Calculated properties

crystal & case & functional & remark & Ga 1s binding energy shift without final-state effects, relative to the Ga average in the defect-free film [eV] & Ga 1s BE shift (initial state only, same atom, defective minus pristine) [eV] \\
\hline
In-Ga-Zn oxide (amorphous, 1:3:2 metal atomic ratio) & Ga atom (bonded to 4 O; 3.58 Å from the defect) at an O vacancy holding one H (charge +1; as H on metal; the missing O was bonded to 1 In, 1 Ga and 2 Zn; nearest metals Ga at 1.7 Å, Zn at 2.1 Å, Zn at 2.3 Å, In at 2.8 Å and Ga at 3.5 Å) & r²SCAN & not checked against measurements; a learned potential made the glass; without the cell's charged background, about 0.2 eV higher per unit of positive charge; with the core hole its sign may differ & 0.36 & 0.01 \\
InGaZnO$_4$ (amorphous, low density, 5.53 g/cm³) & Ga atom (bonded to 4 O; 2.39 Å from the defect) at interstitial H (charge -1; as a hydroxyl; nearest metals Ga at 2.4 Å, In at 2.6 Å, In at 2.8 Å, Ga at 2.8 Å and In at 2.8 Å) & r²SCAN & not checked against measurements; a learned potential made the glass; the structure isn't a minimum in HSE06; metals trap two of the electrons, and in HSE06 such forms are almost never as stable as charge +1; includes a lasting rearrangement of the glass; without the cell's charged background, about 0.2 eV higher per unit of positive charge; with the core hole its sign may differ & 0.09 & -0.03 \\
In-Ga-Zn oxide (amorphous, 1:1:2 metal atomic ratio) & Ga atom (bonded to 4 O; 3.63 Å from the defect) at an O vacancy holding one H (charge +1; as H on metal; the missing O was bonded to 1 In, 1 Ga and 2 Zn; nearest metals Zn at 2.0 Å, Zn at 2.0 Å, In at 2.2 Å, Ga at 2.5 Å and Zn at 3.4 Å) & r²SCAN & not checked against measurements; a learned potential made the glass; without the cell's charged background, about 0.2 eV higher per unit of positive charge; with the core hole its sign may differ & 0.15 & 0.11 \\
amorphous gallium-zinc oxide (1:2 Ga:Zn) & Ga atom (bonded to 4 O; 3.65 Å from the defect) at an O vacancy holding one H (charge -1; as H on metal; the missing O was bonded to 2 Ga and 2 Zn; nearest metals Ga at 1.8 Å, Zn at 2.6 Å, Zn at 2.8 Å, Zn at 3.3 Å and Zn at 3.4 Å) & r²SCAN & not checked against measurements; a learned potential made the glass; metals trap two of the electrons, and in HSE06 such forms are almost never as stable as charge +1; includes a lasting rearrangement of the glass; without the cell's charged background, about 0.2 eV higher per unit of positive charge; with the core hole its sign may differ & -0.11 & -0.04 \\